Simulation summary

thortveitite (Sc2Si2O7) [No. 12], tellurium incorporated on the scandium sublattice, 1/8 substitution
functional: HSE06
calculated widest gap near the Fermi level: 1.893 eV
calculated gap between filled and empty levels: 1.893 eV
net spin moment of the cell: 1 μB
largest spin moment on one atom: 0.300 μB

Cd3ZnSe2Te2 [Pmm2]
functional: HSE06
calculated widest gap near the Fermi level: 1.344 eV
calculated gap between filled and empty levels: 1.344 eV